{"compound": "gallium(III) nitride(11-20) slab", "space_group": "R-3m", "system": "4.7 Å film", "method": "PBE+D3(BJ)", "remark": "doubtful: it includes the strain energy of another functional's geometry", "surface energy [J/m²]": 1.68}
{"compound": "Mn2Fe3 intermetallic", "space_group": "C2/m", "system": "(001) surface plane, 8.8 Å film", "method": "DFT-PBEsol", "surface energy [J/m²]": 3.07}
{"compound": "Ni2GeSi(010) slab", "space_group": "Pmc21", "system": "5.6 Å film", "method": "DFT-PBE", "remark": "doubtful: it includes the strain energy of another functional's geometry", "surface energy [J/m²]": 1.89}
{"compound": "Hf3ZrTi2N6", "space_group": "C2/m", "system": "(100) surface, 14.1 Å film", "method": "SevenNet-0 (machine-learned potential)", "surface energy [J/m²]": 2.38}
{"compound": "LiGdSe2", "space_group": "R-3m", "system": "(11-20) surface, 6.1 Å film", "method": "PET-OMat-S+D3(BJ) (machine-learned potential)", "surface energy [J/m²]": 1.08}
{"compound": "NiCu2Al intermetallic", "space_group": "R-3m", "system": "(11-20) surface plane, 7.8 Å film", "method": "DFT-r2SCAN", "remark": "doubtful: it includes the strain energy of another functional's geometry", "surface energy [J/m²]": 1.53}
{"compound": "indium(II) selenide(010) slab", "space_group": "Pnnm", "system": "11.1 Å film", "method": "SCAN", "remark": "doubtful: it includes the strain energy of another functional's geometry", "surface energy [J/m²]": 0.73}
{"compound": "B32 LiZn(111) slab", "system": "10.5 Å film", "method": "DFT-r2SCAN", "remark": "doubtful: it includes the strain energy of another functional's geometry", "surface energy [J/m²]": 0.68}
{"compound": "CoAuGeSi(100) slab", "space_group": "Pmn21", "system": "5.4 Å film", "method": "DFT-PBEsol", "surface energy [J/m²]": 1.39}
{"compound": "GaAl4As5", "space_group": "Imm2", "system": "(100) surface, 4.1 Å film", "method": "MACE-MPA-0 (machine-learned potential)", "surface energy [J/m²]": 0.61}
{"compound": "Au", "space_group": "Fm-3m", "system": "(111) surface, 11.8 Å film", "method": "PBEsol+D3(BJ)", "remark": "doubtful: it includes the strain energy of another functional's geometry", "surface energy [J/m²]": 1.73, "measured": "Au (Fm-3m): mean surface energy = 1.39 J/m² (polycrystal)"}
{"compound": "HgZnSeTe", "space_group": "P3m1", "system": "(11-20) surface, 8.6 Å film", "method": "PBEsol+D3(BJ)", "remark": "doubtful: it includes the strain energy of another functional's geometry", "surface energy [J/m²]": 0.44}
{"compound": "BaSrSi4", "space_group": "I-4m2", "system": "(100) surface, 4.5 Å film", "method": "PET-OMAD-S (machine-learned potential)", "surface energy [J/m²]": 0.73}
{"compound": "AgCuAl2 intermetallic", "space_group": "R3m", "system": "(11-20) surface plane, 7.2 Å film", "method": "vdW-DF", "remark": "doubtful: it includes the strain energy of another functional's geometry", "surface energy [J/m²]": 0.92}
{"compound": "Al2NP(11-20) slab", "space_group": "R3m", "system": "7.0 Å film", "method": "DFT-PBEsol", "remark": "doubtful: it includes the strain energy of another functional's geometry", "surface energy [J/m²]": 0.59}
{"compound": "rhombohedral Bi", "space_group": "R-3m", "system": "(10-11) surface, 7.5 Å film", "method": "PET-OMat-S (machine-learned potential)", "surface energy [J/m²]": 0.25, "measured": "Bi (phase not stated): mean surface energy = 0.5 J/m² (513 K)"}